Calculated properties

1. diamond cubic Si (space group Fd-3m), Pt on Si's site next to S on Si's site, net spin 1 μB at charge +1 and 2 μB at charge 0: HISS (remark: the spin is unsure; such values missed their lab check) E(q = +1, R$_{eq}$ of q = 0) − E(q = +1, R$_{eq}$ of q = +1) 0.14 eV, dimensionless Huang–Rhys coupling constant S for the defect relaxing in charge state +1 from its charge 0 geometry 6.2, effective harmonic phonon energy of the q = +1 potential energy curve in the +1/0 configuration coordinate diagram 23 meV, E(q = 0, R$_{eq}$ of q = +1) − E(q = 0, R$_{eq}$ of q = 0) 0.14 eV, dimensionless Huang–Rhys coupling constant S for the defect relaxing in charge state 0 from its charge +1 geometry 6.0, effective harmonic phonon energy of the q = 0 potential energy curve in the +1/0 configuration coordinate diagram 22 meV
2. β-Si$_{3}$N$_{4}$(0001) slab capped with 6.0 NH$_{2}$/nm² and 6.0 NH/nm², etch step (*N)2(*NH)SiH + H2O(g) → (*N)2SiH(OH)···*NH2 (H2O adding across the Si-N back bond (to *NH)), 1.50 nm² surface cell: r2SCAN+rVV10 (remark: this method missed its lab check on barriers) E(TS) − E(adsorbed reactants) 1.72 eV
3. GeTe (germanium telluride) (space group R3m), polar rhombohedral, (0001) plane sheared in the [$\bar{1}$2$\bar{1}$0] direction, all other stresses relaxed to zero: DFT-PBEsol true shear stress τ at γ = 0.7% 0.20 GPa, true shear stress τ at γ = 1.4% 0.35 GPa, true shear stress τ at γ = 1.92% 0.39 GPa
4. 3C-gallium phosphide, complex of a gallium-site vacancy and oxygen replacing phosphorus, charge -2, C3v symmetry, local vibrational mode: the highest of 2, 2-fold degenerate: DFT (r2SCAN) (remark: the cell may be too small) harmonic frequency 438 cm-1, harmonic mode frequency ω (64-site supercell, Brillouin zone sampled at one point) 435 cm-1, harmonic vibrational frequency with ¹⁸O substituted for ¹⁶O at the defect O atom 417 cm-1
5. amorphous In-Ga-Zn oxide (In:Ga:Zn = 1:2:1), O atom (neighbours Ga at 1.85 Å (which has 4 O), In at 2.12 Å (5 O), In at 2.12 Å (4 O); 3.14 Å from the defect) at an O vacancy holding one H (charge +1; as H on metal; the missing O was bonded to 2 In and 1 Ga; nearest metals Ga at 1.9 Å, In at 2.3 Å, In at 2.3 Å, Zn at 3.0 Å and In at 3.7 Å): r2SCAN ΔSCF (remark: not checked against measurements; a learned potential made the glass; without the cell's charged background, about 0.2 eV higher per unit of positive charge) ΔBE(O 1s) relative to the O mean in the defect-free film 0.04 eV
6. amorphous Ga-Zn oxide (Ga:Zn = 5:1), Ga atom (bonded to 4 O; 3.74 Å from the defect) at interstitial H (charge +1; as a hydroxyl; nearest metals Ga at 2.4 Å, Ga at 2.5 Å, Ga at 2.9 Å, Ga at 3.1 Å and Zn at 3.3 Å): HSE06 on r2SCAN geometries (remark: such values missed their lab check; a learned potential made the glass; the sign means little, as η is near 1) ⁷¹Ga C_Q -7.7 MHz
7. unpassivated clean AlN(10$\bar{1}$0) surface, reaction Al(CH3)3(g) → Al(CH3)2* + CH3* (dissociative adsorption; Al(CH3)2 goes to the N atom and CH3 to the Al atom) at two top atoms that face each other across a trough (bare Al and bare N), 1.23 nm² surface cell: HSE06-D3(BJ)//r2SCAN+rVV10 (remark: r2SCAN+rVV10 missed its lab check on barriers; the saddle may be that of another motion) surface reaction barrier from the adsorbed reactant, E$_{act}$ 0.41 eV, apparent barrier referenced to separated reactants -2.84 eV, backward reaction barrier 0.79 eV
8. amorphous In-Ga-Zn-O (In:Ga:Zn = 10:1:1), O atom (bonded to 3 In and 1 Zn; 2.92 Å from the defect) at an O vacancy holding one H (charge -1; as H on metal; the missing O was bonded to 3 In and 1 Zn; nearest metals In at 2.1 Å, In at 2.1 Å, Zn at 2.2 Å, In at 2.6 Å and Zn at 3.7 Å): HSE06 on r2SCAN geometries (remark: such values missed their lab check; a learned potential made the glass; it may ionize in a larger cell; metals trap two of the electrons, and in HSE06 such forms are almost never as stable as charge +1) ¹⁷O quadrupolar coupling constant C_Q 2.78 MHz
9. sublimation Li2(C11H25N2Si)2(s) → Li2(C11H25N2Si)2(g) (C11H25N2Si has SMILES CC(C)[N-][Si](C)(C)CN1CCCCC1), molecular crystal in the C2/c structure, primitive cell of 2 formula units: rev-vdW-DF2 (remark: this method missed its lab check on differences between like compounds; this functional's sublimation energies depend on the pseudopotentials) static energy of sublimation ΔE$_{sub}$, phonons and molecular vibrations excluded 155.9 kJ mol⁻¹, ΔH$_{sub}$(298 K) estimated as ΔE$_{static}$ − 2RT 150.9 kJ mol⁻¹, negative of the intermolecular lattice energy 160.5 kJ mol⁻¹, molecular relaxation energy (gas-phase minimum minus isolated molecule at its crystal geometry) -4.6 kJ mol⁻¹
10. cassiterite (tin dioxide), complex of a hydrogen interstitial defect and indium replacing tin, charge +1, spin 1/2, about C1 symmetry, nucleus: Sn with 6 O at 2.01 to 2.18 Å, 2.18 Å from the atom with the most spin: PBEsol on HSE06 geometries (remark: the isotropic part lacks core polarization) a$_{iso}$(¹¹⁹Sn) 132 MHz, ¹¹⁹Sn dipolar hyperfine coupling T (A∥ = a$_{iso}$ + 2T) 3.34 MHz
11. reaction cyclo[C(CH3)(CHC(CH3)(O))OSi]* → SiOC(CH3)(CHC(CH3)(O))* on Rh(100): rev-vdW-DF2 (remark: further bonds break past the saddle) d(C–Si) at the transition state for the bond being cleaved 3.37 Å, ν‡ (magnitude of the imaginary frequency, fixed slab) 88 cm-1, net charge on the adsorbate at the saddle point (Bader partitioning) 0.26 e, ZPE correction to the forward barrier -0.02 eV
12. the aqueous cleavage of the Si-Si bond of Si(OH)3-Si(SiH3)3 (a cluster model of silicon) by OH⁻, 3 further explicit waters, etchant at 1 mol/L, associative path: r2SCAN-D4/SMD//B3LYP-D4 (remark: this method missed its lab check) Gibbs free energy barrier at 25 °C (largest rise from the reactants or any preceding minimum) 58.4 kJ mol⁻¹, per-bond log10 TST rate (rate in s⁻¹) for 1 M etchant at T = 25 °C 2.6
13. surface reaction MoF$_{6}$* + Si* ⟶ MoF$_{5}$* + SiF* on the Mo(111) slab: optB88-vdW//rev-vdW-DF2 (remark: the same calculation in rev-vdW-DF2 missed its lab check; the path may rise further; only an estimate, as no saddle converged) activation energy relative to the separately adsorbed reactants 0.33 eV
14. amorphous In-Ga oxide (In:Ga = 1:2), In atom (with a share of the trapped electrons; neighbours O at 2.19, 2.19, 2.27, 2.36 and 2.40 Å; nearest metal Ga at 2.74 Å; 2.23 Å from the defect) at an O vacancy holding one H (charge -1; as H on metal; the missing O was bonded to 1 In and 2 Ga; nearest metals Ga at 1.7 Å, Ga at 1.9 Å, In at 2.2 Å, In at 3.2 Å and Ga at 3.5 Å): r2SCAN ΔSCF (remark: not checked against measurements; a learned potential made the glass; the structure isn't a minimum in HSE06; metals trap two of the electrons, and in HSE06 such forms are almost never as stable as charge +1; without the cell's charged background, about 0.2 eV higher per unit of positive charge) ΔBE(In 3d) relative to the In mean in the defect-free film -0.46 eV
15. gaseous BH2(PH3), name: dihydrido(phosphine)boron: binary-encounter-Bethe (BEB) theory on G0W0 levels//ωB97X-D3(BJ) (remark: not checked against measurements) Maxwellian EII rate coefficient at kT_e = 2 eV 7.2e-16 m³/s, Maxwellian EII rate coefficient at kT_e = 3 eV 3.6e-15 m³/s, Maxwellian EII rate coefficient at kT_e = 5 eV 1.7e-14 m³/s, Maxwellian EII rate coefficient at kT_e = 10 eV 7.1e-14 m³/s
16. α-Al2O3 (space group R-3c), Ga on Al's site next to interstitial H, net spin 1 μB at charge 0 and 0 μB at charge -1: DD-r2SCAN (remark: one charge is never the lowest (negative U); such values missed their lab check) vertical luminescence energy for conduction-band electron capture, initial defect charge 0 1.98 eV, vertical photoionisation energy for electron release from charge state -1 6.81 eV, photon energy of vertical emission on hole capture at charge -1, if radiative 3.34 eV, vertical photoionisation energy for hole release from charge state 0 8.17 eV
17. outward migration of atomic boron at the silicon-terminated (011) surface of PtSi, lattice setting b < a < c, 1.3 × 10¹⁴ B atoms/cm², initial state the most stable site at depth ≤ 2.37 Å, final state the most stable surface site: RPBE on rescaled rev-vdW-DF2 geometries (remark: not checked against measurements; a host atom moved far off its site; a lower route may have been missed; the saddle leads to a state with a displaced host atom) effective barrier for the overall process, ZPE not included 0.70 eV
18. amorphous Ga$_{2}$O$_{3}$, O atom (bonded to 3 Ga; 3.26 Å from the defect) at interstitial H (charge -1; as a hydroxyl; nearest metals Ga at 2.4 Å, Ga at 2.4 Å, Ga at 2.6 Å, Ga at 2.6 Å and Ga at 2.6 Å): DFT (r2SCAN) (remark: such values missed their lab check; a learned potential made the glass; metals trap two of the electrons; includes a lasting rearrangement of the glass) ¹⁷O quadrupolar coupling constant C_Q 5.17 MHz, quadrupolar asymmetry 0.25
19. orthorhombic antipolar Hf$_{0.5}$Zr$_{0.5}$O$_{2}$ (space group No. 61, Pbca) containing scandium on 12.5% of its cation sites and charge-balancing oxygen vacancies on 3.12% of its O sites, epitaxially strained to the (111) plane of the polar phase at -2% biaxial strain, in its own lowest-energy orientation, single Hf$_{14}$Zr$_{14}$Sc$_{4}$O$_{62}$ SQS: DFT (LDA) (remark: not checked against measurements) calculated bandgap energy (counting any defect levels) 3.61 eV
20. addition MoO$_{2}$Br$_{2}$(g) + HBr(g) → MoO(OH)Br$_{3}$(g): r2SCAN-D4//ωB97X-D3(BJ) (remark: not checked against measurements; part of the path wasn't followed, so the barrier may be higher) singlet TS enthalpy relative to isolated reactants (T = 298 K) 39.2 kJ mol⁻¹
21. amorphous In-Ga-Zn-O (In:Ga:Zn = 2:1:2), metal with a share of the trapped electrons at an O vacancy holding one H (charge -1; with two electrons trapped on metals): r2SCAN ΔSCF (remark: not checked against measurements; a learned potential made the glass; most sites may ionize in a larger cell; some sites aren't minima in HSE06; some sites include a lasting rearrangement of the glass; most sites are probably less stable than at charge +1) site-to-site variation (1σ) in the Ga 2p core-level shift across the 8 sites where the atom in question is Ga 0.13 eV, site-to-site variation (1σ) in the In 3d core-level shift across the 28 sites where the atom in question is In 0.21 eV
22. amorphous In-Ga-Zn-O (In:Ga:Zn = 3:2:1), O atom (bonded to 1 In and 2 Ga at 1.83 to 2.27 Å), pristine structure from quench run 4: LAK on r2SCAN geometries (remark: such values missed their lab check; a learned potential made the glass) ¹⁷O quadrupolar coupling constant C_Q -5.31 MHz
23. the aqueous conversion of [Sn(C6H6O7)(H2O)2] (square pyramidal, singlet, ligand bound by 1 alcohol OH and 2 carboxyl O, protonated at carboxyl O and coordinated alcohol O) to [Sn(C6H6O7)(H2O)2] (seesaw, singlet, ligand bound by 1 alcohol O and 1 carboxyl O, protonated at carboxyl O ×2), ligand, in any protonation state: citrate: ωB97M-V/SMD//B3LYP-D4 with 12 explicit outer waters and a learned potential's vibrations (remark: not checked against measurements; unsure by about 10 kJ/mol) standard Gibbs energy change at 25 °C 10.0 kJ mol⁻¹
24. gas-phase reaction of Ru(CH$_{2}$CHCH$_{2}$)$_{2}$ with CH$_{4}$ giving the oxidative-addition product RuH(CH$_{2}$CHCH$_{2}$)$_{2}$(CH$_{3}$): PW6B95-D3(BJ)//ωB97X-D3(BJ) (remark: the same calculation in ωB97M-V missed its lab check on activation energies) TS enthalpy at 298 K relative to separated reactants (singlet pathway, step 2 of 2) 33.9 kJ mol⁻¹